First-principles data

crystal; symmetry; case; method; result
La6RuIr2Rh; #146; Zr atom occupying a La lattice site (site 2 of 2), 1 in 18; DFT (r2SCAN); "lattice parameter a 7.187 Å; unit-cell edge length c 19.45 Å; average bond length at the dopant site (4 nearest neighbors) 2.681 Å; relative change in volume per atom -1.664 %"
Rb2AgCrCl6; #148; -; DFT (r2SCAN); "lattice parameter a 7.146 Å; unit-cell edge length c 17.44 Å"
Ti6PdAu; #200; In atom occupying a Pd lattice site, 1 in 4; DFT (r2SCAN); "lattice parameter a 5.086 Å; average bond length at the dopant site (12 nearest neighbors) 2.907 Å; relative change in volume per atom 1.368 %"
BaLa2S4; #122; -; DFT (r2SCAN); "lattice parameter a 8.984 Å; unit-cell edge length c 8.924 Å"